formula	symmetry	system	functional	remark	formation energy relative to the most stable N site in the extreme Al-rich limit, where a native defect has zero formation energy [eV]	formation energy relative to the most stable N site in the extreme W-rich limit, where a native defect has zero formation energy [eV]	formation energy above that of the most favorable N site, for chemical potentials at the middle of their allowed range [eV]
Al₅W intermetallic	P6₃22	Nᵢ–V_{W} center	GGA-PBEsol	not checked against measurements	0.96	3.42	2.19